Computed values

| Crystal | Space group | System | observed | Theory | Result |
|---|---|---|---|---|---|
| HfWSi2C4 | P3m1 | P3m1 order with 30% unlike pairs | - | r2SCAN meta-GGA | ρ 7.828 g/cm³; ⟨d_NN⟩ 1.945 Å; lattice parameter a 3.219 Å; c 22.05 Å |
| MnZn3Pt12 | Im-3m | - | - | r2SCAN meta-GGA | ρ 18.16 g/cm³; ⟨d_NN⟩ 2.753 Å; lattice parameter a 7.797 Å; ⟨d⟩ from the Zn site to its 12 NNs 2.755 Å |
| PbNaSb | P63mc, hexagonal | - | - | r2SCAN meta-GGA | ρ 6.000 g/cm³; ⟨d_NN⟩ 3.075 Å; lattice parameter a 4.581 Å; c 10.72 Å; ⟨d⟩ from the Pb site to its 3 NNs 3.028 Å |
| TaAuLi2Se2S2 | Fmm2, orthorhombic | - | - | HSE06 hybrid DFT | ρ 5.419 g/cm³; ⟨d_NN⟩ 2.383 Å; lattice parameter a 8.080 Å; lattice constant b 8.149 Å; c 11.43 Å; ⟨d⟩ from the Au site to its 4 NNs 2.584 Å |
| rock-salt SnSe | Fm-3m | - | a = 5.99 Å (NaCl type, 298 K); SnSe (Pnma): density = 6.179 g/cm³ (273 K) | GGA-PBEsol | ρ 6.237 g/cm³; ⟨d_NN⟩ 2.974 Å; lattice parameter a 5.949 Å; shortest Sn–X distance (X any atom) 2.974 Å |
| IrSb2 | Fm-3m, cubic | - | IrSb2 (P21/c): density = 10.98 g/cm³ (300 K) | r2SCAN meta-GGA | ρ 10.78 g/cm³; ⟨d_NN⟩ 2.794 Å; lattice parameter a 6.452 Å; ⟨d⟩ from the Sb site to its 4 NNs 2.794 Å |
| TlAuRb2F6 | Fm-3m, cubic | - | - | r2SCAN meta-GGA | ρ 6.048 g/cm³; ⟨d_NN⟩ 2.423 Å; lattice parameter a 9.100 Å |
| Ni5SnS2 | I4/mmm | - | - | r²SCAN+rVV10 | ρ 6.947 g/cm³; ⟨d_NN⟩ 2.280 Å; lattice parameter a 3.640 Å; c 17.18 Å; ⟨d⟩ from the Sn site to its 12 NNs 2.606 Å |